Computed values

* HfVGa (I4/mmm, #139): PBEsol magnetic moment per atom 0.0 Bohr magnetons per atom
* orthorhombic lanthanum yttrium oxide: r²SCAN magnetic moment per atom 0.0 Bohr magnetons per atom
* RbAgO (I4/mmm, #139): HSE06 magnetic moment per atom 0.0 Bohr magnetons per atom
* Sr₄Sn₁₁MoO₁₆ (P1, #1): r²SCAN magnetic moment per atom 0.0 Bohr magnetons per atom
* Mg₃₁InGe₁₆ (I-43m, #217): B3LYP magnetic moment per atom 0.0 Bohr magnetons per atom
* Mg₃Rh₂Al (Fd-3m, #227): r²SCAN magnetic moment per atom 0.0 Bohr magnetons per atom
* GaAsSe (Pnma): vdW-DF3-opt2 magnetic moment per atom 0.0 Bohr magnetons per atom
* Sb₃S₂ (R-3m, #166): r²SCAN+rVV10 magnetic moment per atom 0.0 Bohr magnetons per atom
* epsilon-Fe₅Al₈: r²SCAN magnetic moment per atom 0.0 Bohr magnetons per atom
* Mg₂TiO₄ (magnesium orthotitanate) (I4/mmm, #139): r²SCAN magnetic moment per atom 0.0 Bohr magnetons per atom
* Ba2NiScAsO3 (P4/nmm): r²SCAN magnetic moment per atom 0.0 Bohr magnetons per atom
* HgCd3O4 (Pmn21): r²SCAN magnetic moment per atom 0.0 Bohr magnetons per atom
* zinc-blende indium arsenide (F-43m, #216): r²SCAN magnetic moment per atom 0.0 Bohr magnetons per atom
* BaCa₂Pt (Cmcm, #63): r²SCAN+rVV10 magnetic moment per atom 0.0 Bohr magnetons per atom
* ThTi7O16 (P1): r²SCANh magnetic moment per atom 0.0 Bohr magnetons per atom
* LaPd₂In₂ (P2₁/m, #11): r²SCAN magnetic moment per atom 0.0 Bohr magnetons per atom
* Rb4Mn3F10 (I4/mmm): r²SCAN+U magnetic moment per atom 0.0 Bohr magnetons per atom
* Ag₇AuTa₄Nb₄O₂₄ (I4mm, #107): HSE06 magnetic moment per atom 0.0 Bohr magnetons per atom
* NbMn₂Ni₉ (P4/mmm, #123): r²SCAN (remark: the magnetic order is undecided) magnetic moment per atom 0.9 Bohr magnetons per atom
* Ca₇Ag₁₆ZnSe₁₆ (C2, #5): r²SCANh magnetic moment per atom 0.0 Bohr magnetons per atom
* WSn (P2₁3, #198): r²SCAN magnetic moment per atom 0.0 Bohr magnetons per atom
* SmCo4B4 (P42/n): r²SCAN (remark: 4f moments left out; the magnetic order is undecided) magnetic moment per atom 0.0 Bohr magnetons per atom
* CdSnSbP (Cc, #9): HSE06+D3 magnetic moment per atom 0.0 Bohr magnetons per atom
* Ca₄Zr₃O₁₀ (Pbca, #61): r²SCAN magnetic moment per atom 0.0 Bohr magnetons per atom
* SrAg₂Al₅ (Immm, #71): r²SCAN magnetic moment per atom 0.0 Bohr magnetons per atom
* TiMoN₂ (Pmmn, #59): r²SCAN magnetic moment per atom 0.0 Bohr magnetons per atom
* Ca2MnF6 (P42/mnm): r²SCAN+U+rVV10 (remark: the magnetic order is undecided) magnetic moment per atom 0.6 Bohr magnetons per atom
* Hf₃GeN (Cmcm, #63): r²SCAN magnetic moment per atom 0.0 Bohr magnetons per atom
* MgAu2F8 (P21/c): r²SCAN magnetic moment per atom 0.0 Bohr magnetons per atom
* CdS2O6F2 (R-3): r²SCAN+rVV10 magnetic moment per atom 0.0 Bohr magnetons per atom
* SrMg₁₁Cu (C2/m, #12): r²SCAN magnetic moment per atom 0.0 Bohr magnetons per atom
* Sr₃Cd₂Sn₃ (Cmcm, #63): r²SCAN magnetic moment per atom 0.0 Bohr magnetons per atom